DFT results

Task: estimate the r2SCAN-D4/SMD//B3LYP-D4 with 12 explicit outer waters result for the aqueous equilibrium [WO2(C2H3O2)(OH)3]²⁻ + C2H4O2 ⇌ [WO2(C2H3O2)2(OH)2]²⁻ + H2O (ligand, in any protonation state: acetate) (remark: not checked against measurements, and ωB97M-V/SMD's mean absolute error on binding constants is 1.8 log units).
Answer: log K at 25 °C 4.6

Task: estimate the PBE0-D3(BJ)/SMD//B3LYP-D4 with no outer waters result for the complexation of aqueous [WO2(OH)2(H2O)2] by H3PO4 to form [WO2(H2PO4)(OH)(H2O)2] with loss of H2O (ligand, in any protonation state: phosphate) (remark: not checked against measurements, and ωB97M-V/SMD's mean absolute error on binding constants is 8.1 log units).
Answer: log K at 25 °C 2.9

Q: What does r2SCAN-D4/SMD//B3LYP-D4 with no outer waters give for the aqueous equilibrium [ReO3(OH)(H2O)] + H2O2 ⇌ [ReO2(O2)(OH)(H2O)] + H2O (ligand, in any protonation state: peroxide) (remark: not checked against measurements, and ωB97M-V/SMD's mean absolute error on binding constants is 8.1 log units)?
A: The log K at 25 °C is -2.0.

Q: What does PBE0-D3(BJ)/SMD//B3LYP-D4 with 12 explicit outer waters give for the aqueous-phase reaction [TiO(H2O)5]²⁺ + C5H8O2 → [Ti(C5H7O2)(OH)(H2O)3]²⁺ + 2 H2O (ligand, in any protonation state: acetylacetonate) (remark: not checked against measurements, and ωB97M-V/SMD's mean absolute error on binding constants is 1.8 log units)?
A: The log K at 25 °C is 6.9.